Computed values

| Crystal | Space group | Case | Method | Remark | Surface energy [J/m2] |
|---|---|---|---|---|---|
| Fe2Ir3Zn | P4/mmm | (110) surface, 7.6 Å film | DFT (r2SCAN) | doubtful: it includes the strain energy of another functional's geometry | 2.4 |